Compound	Space group	Case	Functional	Remark	Result
alpha-aluminum oxide	No. 167	hydrogen–yttrium complex (Hᵢ–Y_Al), charge -1, C3 symmetry, local vibrational mode: the 2nd highest of 2, a bend or wag of H across its bonds to Al and Y, 2-fold degenerate	RPBE at r²SCAN's lattice	-	mode frequency (harmonic) 1161 cm-1
gallium nitride	-	silicon-for-nitrogen substitution (Si_N), charge 0, Cs but nearly C3v symmetry, local vibrational mode: the 3rd highest of 3, in a phonon gap	DFT (r2SCAN)	its lab check passed, but had no case like this	mode frequency (harmonic) 400 cm-1; harmonic wavenumber for ²⁸Si → ³⁰Si isotopic substitution at the Si atom of the defect 393 cm-1
pristine Ru(0001)	-	band of the Ru-C stretch of CH2 bonded to C and three Ru (mixed with the skeletal bend at Ru bonded to C and 9 Ru; one mode per cell) at the reacting site before the step Et* + H* → C2H6 (earlier: C2H6 dissociates at a bond to H), in-plane cell area of 1.0 nm²	DFT (PBEsol)	such values missed their lab check in r2SCAN+rVV10	harmonic normal-mode frequency 386 cm-1
bare Mo(110)	-	band of the up-and-down vibration of H bonded to three Mo (mixed with the in-plane vibration of H bonded to three Mo; one mode per cell) at the reacting site before the step Cl* + H* → HCl (earlier: HCl dissociates at a bond to H), 1.1 nm² cell	rev-vdW-DF2	such values missed their lab check in r2SCAN+rVV10	harmonic normal-mode frequency 1122 cm-1
alpha-quartz silica	No. 154	carbon–boron complex (C_O–B_Si), charge +1, C1 symmetry, local vibrational mode: the highest of 4, mainly a stretch of O-C	PBEsol at r²SCAN's lattice	its lab check passed, but had no case like this	mode frequency (harmonic) 1481 cm-1
hydroxylated m-HfO₂(-111) (2.3 terminal OH and 2.3 μ-OH per nm²)	-	band of the O-H stretch of hydrogen-bonded OH bonded to two Hf (the 3rd highest in wavenumber of 3 such; one mode per cell) at the reacting site after the step (O)2HfCl2* + H2O → (O)2HfCl(OH)* + HCl (earlier: HfCl4 binds at O-H and loses Cl as HCl, then the grafted group loses Cl as HCl to another O-H), in-plane cell area of 1.3 nm²	rev-vdW-DF2	such values missed their lab check in r2SCAN+rVV10; the product may have lower forms	harmonic normal-mode frequency 2949 cm-1
bare silicon (001) surface with a 2×1 reconstruction	-	band of the antisymmetric Si-H stretch of SiH2 bonded to Ge and Si (one mode per cell) at the reacting site after the step Si2H6(g) → Si2H5* + H* (at neighbouring atoms of two dimers in one row (bare Si and bare Ge)), in-plane cell area of 2.4 nm²	rev-vdW-DF2	the product may have lower forms	harmonic normal-mode frequency 2138 cm-1
zinc oxide	-	carbon-for-oxygen substitution (C_O), charge -1, Cs symmetry, local vibrational mode: the 3rd highest of 3	DFT (r2SCAN)	its lab check passed, but had no case like this; may lie within the host's longitudinal optical band	mode frequency (harmonic) 590 cm-1